[r2SCAN+D3(BJ)] ordered In0.75Ga0.25Se (Pm), 2D sheet, 2L: electron effective mass = 0.17 m_e
[DFT (PBEsol)] GaAl3Sb2As2 (Pm): electron effective mass = 0.07 m_e
[RPBE] Sr2TiSnO6 (Fm-3m) (remark: doubtful): electron effective mass = 2.75 m_e
[DFT (PBEsol)] B3P2N (Cmc21): electron effective mass = 0.37 m_e
[rev-vdW-DF2] 2H-WTe2, 2D sheet, 4L: electron effective mass = 0.44 m_e
[r2SCAN meta-GGA] ordered MoS1.5Se0.5 (P2/m), 2D sheet, 1-layer: electron effective mass = 0.52 m_e
[BLYP] LiCu2VS4 (P-42m): electron effective mass = 3.39 m_e
[LDA+SOC] BiSbSTe2 (R3m), 2D sheet, 1-layer: electron effective mass = 0.08 m_e
[DFT (PBEsol)] Mg4Si3GeN8 (P1): electron effective mass = 0.33 m_e
[PBE+D3] LaBiAl2O6 (R3): electron effective mass = 0.34 m_e
[DFT (PBE)] In8TeSeS6 (Cm): electron effective mass = 0.44 m_e
[r2SCAN meta-GGA] Pb4Hf2TiSnO12 (I4mm): electron effective mass = 0.32 m_e
[DFT (PBE)] ScInAlN3 (P21/m) (remark: doubtful): electron effective mass = 0.64 m_e
[revPBE] SnGeSc2Te5 (Cm): electron effective mass = 1.16 m_e
[DFT-LDA] ordered Al0.5Ga0.5N (R-3m) (remark: doubtful): electron effective mass = 0.31 m_e
[r2SCAN+D3(BJ)] ordered InTe0.5Se0.5 (Cm), 2D sheet, 2L: electron effective mass = 0.17 m_e